{"formula": "dissociation step *RuH(PF2)(PF3)2 → *RuH(PF3)2 + *PF2 on the (0001) facet of Ru", "xc": "rev-vdW-DF2", "remark": "the saddle has no imaginary mode on a rigid slab; an earlier saddle may be higher", "r(Ru···P) of the scissile bond in the transition structure [Å]": 3.74, "net adsorbate charge at the transition state from Bader analysis [e]": -0.31, "ZPE difference between transition state and initial state [eV]": -0.04}